Computed values

Q: What does RPBE//r2SCAN+rVV10 give for the reaction O-H* + SbBr3 → O-SbBr2* + HBr (first ligand exchange) on alpha-cristobalite SiO2 (101) surface, single silanol coverage 4.9 /nm² (lateral cell area of 1.63 nm²) (remark: not checked against measurements)?
A: The adsorption energy before reaction (negative if bound) is 0.12 eV, the reaction energy (from the separated reactants to the separated products) is 0.77 eV, the reaction energy (from the separated reactants to the separated products, at the best site found) is 0.68 eV, the reaction energy (from the separated reactants to the adsorbed products, before desorption) is 0.66 eV and the desorption energy of the gaseous product is 0.11 eV.

Task: estimate the PBEsol ΔSCF on r2SCAN+rVV10 geometries result for a Cl atom (bonded to B, and to Hf of the surface) of intact adsorbed BCl3 on hydroxylated monoclinic HfO2(001), with 7.6 bridging OH per nm² (coverage 0.95 per nm²) (remark: its lab check passed, but had no case like this).
Answer: core-level Cl 2p3/2 binding energy (from the vacuum level of the adsorbate-free surface, calibrated to one measured line) 204.38 eV

Task: estimate the ωB97X-D3(BJ) result for the gas-phase proton-transfer reaction W(CH3O)3Cl2 + CH3OH → W(CH3O)4Cl + HCl.
Answer: W-O distance (new bond in the first product) 1.87 Å, W-O Mayer bond order (new bond in the first product) 1.11, Hirshfeld charge on the W in the first product 0.74 e, H-Cl distance (new bond in the second product) 1.28 Å and H-Cl Mayer bond order (new bond in the second product) 0.99

Task: estimate the RPBE ΔSCF on r2SCAN+rVV10 geometries result for a Br atom (bonded to Ti, and to Ir of the surface; one of 3 alike) of intact adsorbed TiBr4 on bare Ir(111) (coverage 0.98 per nm²) (remark: its lab check passed, but had no case like this).
Answer: core-level Br 3d5/2 binding energy (from the Fermi level, calibrated to one measured line) 68.68 eV

Q: What does transition-state theory with Eckart tunneling on PBE0-D3(BJ)//ωB97X-D3(BJ) give for the gas-phase reaction MoH2Cp2 + SiH(NH2)3 → MoH3Cp + Si(NH2)3(cyclo[CHCHCHCHCH]) (second reactant: a molecular model of a hydride on nitride; surface modeled: silicon nitride) (remark: not checked against measurements; another of the model's groups binds in the highest saddle, which may lie too low; needs a change of spin, so may be far slower)?
A: The log10 of the rate constant in cm³ molecule⁻¹ s⁻¹ (100 °C, singlet path, high-pressure limit) is -48.1, the log10 of the rate constant in cm³ molecule⁻¹ s⁻¹ (200 °C, singlet path, high-pressure limit) is -39.2, the log10 of the rate constant in cm³ molecule⁻¹ s⁻¹ (300 °C, singlet path, high-pressure limit) is -34.1 and the log10 of the rate constant in cm³ molecule⁻¹ s⁻¹ (400 °C, singlet path, high-pressure limit) is -31.3.

Q: What does GGA-PBEsol give for an ordered alloy with Y on 1 of 16 Mo sites in Mo (Im-3m) (neutral Mo15Y cell of symmetry Pm-3m, in tension along [100], other stresses relaxed)?
A: The true tensile stress (at 15% tensile strain) is 24.0 GPa.

Q: What does PBEsol on r2SCAN+rVV10 geometries give for a (101) superlattice of rutile TiO2 and GeO2 (1 and 3 cation planes in turn, stress-free, space group P21/c, the ideal rutile cell's axes) (remark: not checked against measurements)?
A: The mean Born effective charge of Ti along a is 6.03 e, the mean Born effective charge of Ti along b is 6.26 e, the mean Born effective charge of Ti along c is 5.73 e, the mean Born effective charge of Ge along a is 4.22 e, the mean Born effective charge of Ge along b is 4.17 e and the mean Born effective charge of Ge along c is 4.89 e.

Q: What does HSE06 hybrid DFT give for the As–vacancy pair (E center) in diamond-cubic Ge (at the measured lattice, charge 0, spin 1/2, about Cs symmetry, nucleus: Ge with 3 Ge at 2.47 to 2.55 Å, 3.52 Å from the atom with the most spin, mean of 2 alike) (remark: probably depends on the cell's size; sensitive to the k-mesh)?
A: The net spin on the atom (in its Voronoi cell) is 0.046 electrons, the net s spin on the atom (in its PAW sphere) is 0.009 electrons, the net p spin on the atom (in its PAW sphere) is 0.016 electrons and the net d spin on the atom (in its PAW sphere) is 0.002 electrons.

Task: estimate the r2SCAN meta-GGA result for the cadmium sulfide CdS (F-43m) ([110] tensile deformation with full transverse and shear relaxation).
Answer: volume change (at 15% tensile strain) -0.4 %, volume change (at 17.5% tensile strain) -1.9 %, volume change (at 20% tensile strain) -3.9 % and volume change (at 22.5% tensile strain) -7.2 %

Q: What does HSE06 on r2SCAN geometries give for an O atom (bonded to 1 In and 3 Zn; 3.21 Å from the defect) at an O vacancy (charge 0; the missing O was bonded to 4 Zn; nearest metals Zn at 1.6 Å, Zn at 1.7 Å, Zn at 1.8 Å, Zn at 2.5 Å and In at 3.0 Å) in amorphous In-Zn mixed oxide with a molar In-to-Zn ratio of 1:5 (remark: such values missed their lab check; a learned potential made the glass; it may ionize in a larger cell)?
A: The quadrupole coupling C_Q of ¹⁷O is 2.24 MHz.

Task: estimate the HSE06 on r2SCAN geometries result for GaN (space group P63mc) doped with 1.2×10²¹ cm⁻³ F (2.78% of the N sublattice) (dopants neutral and periodically arranged, cell fixed at undoped r2SCAN, Wyckoff site symmetry m, no SOC) (remark: not checked against measurements; another form is close in energy, and other methods may prefer it; the conduction band edge is ill-defined).
Answer: shift on doping of the lowest level into which the conduction band edge splits -2.093 eV, spectral weight of the lowest level into which the conduction band edge splits 18 %, shift on doping of the second-lowest level into which the conduction band edge splits 0.358 eV and spectral weight of the second-lowest level into which the conduction band edge splits 78 %

Task: estimate the transition-state theory on PBEsol with r2SCAN+rVV10's prefactor result for a single Ni adatom at an A step (with a square microfacet) of Re(0001) (remark: the same calculation in r2SCAN+rVV10 missed its lab check on barriers).
Answer: rate per path of hopping on the terrace (25 °C) 690000 s⁻¹, rate per path of hopping on the terrace (100 °C) 1.6e+07 s⁻¹, rate per path of hopping on the terrace (250 °C) 5.5e+08 s⁻¹ and rate per path of hopping on the terrace (400 °C) 4e+09 s⁻¹

Task: estimate the PBEsol on r2SCAN geometries result for Si migration by the vacancy mechanism in HfC (Fm-3m) (on Hf's site, paired with a vacancy of Hf, rich limits set by the pure elements or spontaneous vacancies, ignoring other compounds) (remark: the same calculation in r2SCAN missed its lab check; a lower path may be missing; diffusion in real samples may be far faster).
Answer: activation energy of diffusion with equilibrium vacancies (Hf-rich) 10.52 eV and activation energy of diffusion with equilibrium vacancies (C-rich) 9.30 eV

Task: estimate the ωB97M-V//r2SCAN+rVV10 result for the etch step (*N)2Si(OH)2 + H2O(g) + NH3(g) → (*N)Si(OH)3 + *NH + NH3(g) (H2O breaking the Si-N back bond, with NH3 as the proton's relay; once the site has reacted with 1 H2O; the site also has a dative bond to *NH2) on β-Si3N4(0001) surface with 6.0 NH2 and 6.0 NH groups per nm² (A = 1.50 nm² per surface cell) (remark: not checked against measurements).
Answer: co-adsorption energy of both molecules before reaction (negative if bound) -0.93 eV

Task: estimate the r2SCAN+rVV10 on r2SCAN geometries result for an interstitial Ag atom in a-SiO2 with an OH:Si ratio of 1:6 (net charge +2, Fermi energy at midgap, cell average over ground-state sites) (remark: not checked against measurements; the glass is a bond-switching model; an electronic state is unsure).
Answer: solution energy (against bulk Ag) 5.14 eV and solution energy (against a free Ag atom) 1.97 eV

Q: What does RPBE//rev-vdW-DF2 give for the surface reaction MoF6* → MoF5* + F* over Si-terminated Mo3Si(110) with a preadsorbed F density of 14.8 per nm² (lateral cell area: 1.35 nm²) (remark: the layer has a lower arrangement that the search missed; the saddle has no imaginary mode on a rigid slab; the surface itself rearranges; the layer rearranges into a higher form than its reference, and a lower one may exist; may include a further rebuilding of the surface; it binds differently on the clean surface)?
A: The energy of the transition state less that on the clean surface, both relative to the gas is 1.36 eV.

Q: What does HSE06 on r2SCAN geometries give for an O atom (bonded to 1 In and 2 Ga at 1.85 to 2.17 Å) in amorphous In-Ga mixed oxide with a molar In-to-Ga ratio of 1:1 (sample 6, generated by quenching, no defect introduced) (remark: such values missed their lab check; a learned potential made the glass)?
A: The quadrupole coupling C_Q of ¹⁷O is 4.05 MHz.

Q: What does PBEsol ΔSCF on r2SCAN+rVV10 geometries give for a surface Ta atom (bonded to 10 Ta, and to Cl of the adsorbate; 0.1 Å above the adsorbate-free surface's top heavy atom; one of 6 alike) beside reacted Cl2 (split into 2 × Cl (on Ta)) on clean Ta(110) (adsorption density 0.81 nm⁻²) (remark: other products may be lower)?
A: The core-level Ta 4f7/2 binding energy (from the Fermi level, calibrated to one measured line) is 22.04 eV and the core-level Ta 4f7/2 binding-energy shift (relative to the substrate's own line) is 0.47 eV.

Q: What does rev-vdW-DF2 with HSE06 band edges give for a substitutional Nb impurity at the Sr site in cubic O3SrTi (Pm-3m) (chemical potentials referenced to the elemental phases) (remark: not checked against measurements)?
A: The formation energy with Fermi level in mid gap is 0.26 eV and the most stable charge with Fermi level in mid gap is 3 e.

Task: estimate the PBEsol at r2SCAN's lattice result for a N self-interstitial next to a N self-interstitial in wurtzite AlN (P63mc) (charge 0, C1 symmetry, local vibrational mode: the 3rd highest of 3).
Answer: harmonic wavenumber 1031 cm-1

Q: What does r2SCAN meta-GGA give for a Zn atom (bonded to 4 O; 3.32 Å from the defect) at an O vacancy with one H 2.7 Å away (charge -1; as H on metal; the missing O was bonded to 1 Ga and 2 Zn; the metals nearest to the vacant site are Ga at 1.4 Å, Zn at 1.8 Å, Ga at 2.9 Å, Zn at 3.4 Å and Ga at 3.7 Å) in amorphous InGaZnO4 of low density (5.53 g/cm³) (remark: such values missed their lab check; a learned potential made the glass; metals trap two of the electrons, and in HSE06 such forms are almost never as stable as charge +1; the sign means little, as η is near 1)?
A: The quadrupole coupling C_Q of ⁶⁷Zn is 15.2 MHz and the field-gradient asymmetry η is 0.94.

Q: What does r2SCAN ΔSCF on r2SCAN+rVV10 geometries give for a C atom (in C5H7CuO2; bonded to O and 2 C; one of 2 alike) of the adsorbed product of the step Cu(acac)2 → Cu(acac)* + acac* on clean Rh(111) (adsorption density 1.01 nm⁻²) (remark: its lab check passed, but had no case like this; the product may have lower forms)?
A: The core-level C 1s binding energy (from the Fermi level, calibrated to one measured line) is 285.95 eV.

Q: What does RPBE give for F in an interstitial site at the Si-terminated 3C-SiC(111)/Si-terminated NiSi2(111) coincidence boundary (Γ = 1/1.13 atoms/nm², 9:13 interface supercell, twisted by 13.9°, SiC lattice strained 2.9% and 2.9%) (remark: the same calculation in r2SCAN missed its lab check; an idealized interface, with no sites tried inside the SiC; the conductor would break within itself first; includes a transfer of charge that parted faces wouldn't have)?
A: The Rice-Wang change in the work of separation per solute atom (negative if embrittling) (solute on the SiC fracture surface) is -2.86 eV.

Task: estimate the PBEsol on r2SCAN geometries result for Hf diffusion via vacancies in Ti (P63/mmc) (on the Ti sublattice, in a pair with one Ti vacancy) (remark: the same calculation in r2SCAN missed its lab check on differences between solutes; a structure wasn't relaxed in its final electronic state).
Answer: activation energy of diffusion with equilibrium vacancies 2.64 eV and activation energy of diffusion at a fixed vacancy concentration 0.43 eV